First-principles data

Y5Bi2Sb2 (Cmce) by r2SCAN+rVV10 → site moments (Bi) -0.04 μB, site moments (Sb) -0.04 μB
BiMnCr₂O₈ (Cmmm) by r2SCAN+U → site moments (Mn) -2.45 μB, site moments (Cr) 2.14 μB
Ba₈NiAu₂ (C2/m) by r²SCAN → site moments (Ni) -0.09 μB
Ti2MnFe3 (P63/mmc) by r²SCAN → site moments (Ti) -1.12 μB, site moments (Mn) 2.87 μB, site moments (Fe) 2.47 μB
Ba₈Ga₂Ge (C2/m) by r²SCAN → site moments (Ga) -0.12 μB, site moments (Ge) -0.12 μB
C15 NbCo2 (Fd-3m) by r²SCAN → site moments (Nb) 0.29 μB, site moments (Co) 1.60 μB
Ba₂₀Ru₁₁IrO₄₈ (Pm) by r²SCAN → site moments (Ir) -0.12 μB
CsMnTc2O8 (C2/m) by r²SCAN → site moments (Mn) 3.85 μB, site moments (Tc) -0.11 μB
Ni₂RhZn (I4/mmm) by r²SCAN → site moments (Ni) 0.60 μB, site moments (Rh) 0.43 μB
CsTiP₂O₇ (P2₁/c) by r2SCAN+U → site moments (Ti) 0.72 μB
Ba₆AmCl₂F₁₂ (P6̄) by r²SCAN → site moments (Am) 6.19 μB
MnPd₂Au (P4/mmm) by r²SCAN → site moments (Mn) 4.24 μB, site moments (Pd) 0.14 μB, site moments (Au) 0.04 μB